{"compound": "(10-14) Sr2CuO2Br surface", "space_group": "No. 166", "method": "r²SCAN+rVV10", "surface energy [J/m²]": 0.63}
{"compound": "(001) Cs2Zn5O6 surface", "space_group": "No. 115", "system": "alt. termination", "method": "r²SCAN+rVV10", "remark": "may be polar", "surface energy [J/m²]": 0.61}